Computed values

[r2SCAN molecular dynamics] rearranged form of amorphous Al2O3 with OH, then modified (OH replaced by Br: 0.9 per nm²), recoil ejection of Br from the surface, kick along the outward normal to the Br atom, which has 1 Br-Al bond to the surface and lies 0.55 Å below the highest atom, 1.11 nm² cell at 0 K, one trajectory after a recoil of 6.992 eV (remark: the fragment may still share charge with the slab where its flight was stopped; a learned potential made the glass): force pulling the Br back (at 113.8 fs) = 0.60 eV/Å, force pulling the Br back (at 134.8 fs) = 0.44 eV/Å